Simulation summary

SrGaAlS4 in P4/nbm by r2SCAN → basal-plane hole effective mass 0.90 m_0, hole eff. mass (c direction) 1.4 m_0
Cr3Sb(PO4)6 in P1 by r²SCAN+U → hole effective mass at 20° from the normal to the bc plane 3.6 m_0, hole mass mh at 19 degrees from [01−1] 11 m_0, hole mass mh at 6 degrees from [011] 19 m_0
MgGa2HfO6 in R3 by r2SCAN → basal-plane hole effective mass 4.9 m_0, hole eff. mass (c direction) 5.7 m_0
KNa4GeAs3 in Pnma by r²SCAN+rVV10 → effective mass of holes in the b direction 0.62 m_0, effective mass of holes in the a direction 2.8 m_0, hole eff. mass (c direction) 6.8 m_0